Simulation summary

Task: estimate the r2SCAN molecular dynamics result for the N PKA in BN (hexagonal BN structure, atom with 3 B neighbours, 192 atoms at 0 K, lattice from r2SCAN+rVV10, recoil direction [0.76 -1 0.24 -0.22] (24° from a bond), passing 0.6 Å from the B atom 1.3 Å along the path) (remark: not checked against measurements; from the kinematics of one head-on collision with a free atom).
Answer: E_min of Xe ions to transfer E_d (any surviving defect) 89.3 eV and E_min of electrons to transfer E_d (any surviving defect) 170 keV

Q: What does r2SCAN molecular dynamics give for the As PKA in ordered In₀.₅Ga₀.₅As (zinc blende, CuAu-type order, NN shell 2 Ga + 2 In, N = 144 atoms, 0 K, recoil at ~3° to [1-1-1] and 66° to the nearest bond, impact parameter 2.3 Å w.r.t. the As atom 3.7 Å ahead) (remark: not checked against measurements; from the kinematics of one head-on collision with a free atom)?
A: The E_min of Xe ions to transfer E_d (any surviving defect) is 11.2 eV and the E_min of electrons to transfer E_d (any surviving defect) is 279 keV.